Computed values

amorphous SiO₂ with 4.1 OH/nm², reaction O-[C6H12BO2]* + MoCl5 → O-MoCl4* + [C6H12BO2]Cl at a full inhibitor layer of pinacolborane (bound by HBpin + H* → BC6H12O2* + H2; 2.8 per nm²), supercell area 1.45 nm², p_gas = 10 Pa; transition-state theory on optB88-vdW//r²SCAN+rVV10 (remark: not checked against measurements; one patch of a glass that a learned potential made; the reference layer relaxed to a lower form; the slab has a lower form; with estimated vibrations); Arrhenius activation energy of the reaction from the adsorbed state (400 °C) 2.05 eV; log10 of the rate constant of the reaction from the adsorbed state in s⁻¹ (400 °C) -3.2; log10 of the reverse rate constant in s⁻¹ (400 °C) 7.8; log10 of the reaction probability per collision (400 °C) -14.4